According to PBE, RuNiGe₂ [P2₁] ((010) plane strained biaxially by -1.5%) (remark: doubtful) has a D(E) averaged from about 0.2 eV below to about 0.2 eV above E_F of 0.192 states/eV per atom.
At the LDA level, Ti₃MoRuCo [P4mm] ((001) plane strained biaxially by +1%) shows a D(E) averaged from about 0.2 eV below to about 0.2 eV above E_F of 0.810 states/eV per atom and a maximum local spin moment of 0.000 μB.
According to vdW-DF, RhCo [P6̄m2] ((101̄0) plane strained biaxially by -2.4%) has a D(E) averaged from about 0.2 eV below to about 0.2 eV above E_F of 1.153 states/eV per atom, an average band velocity magnitude at E_F of 3.458 10⁵ m/s, a DOS spin polarization near E_F of -21.46 %, a maximum local spin moment of 1.899 μB, an E_strain of 19.12 meV per atom and an average of the two in-plane principal stresses (tension taken as positive) of -9.533 GPa.
According to PBE, FeCuSi₂ [Pmn2₁] has a D(E) averaged from about 0.2 eV below to about 0.2 eV above E_F of 0.274 states/eV per atom, a DOS spin polarization near E_F of 40.44 % and a maximum local spin moment of 1.004 μB.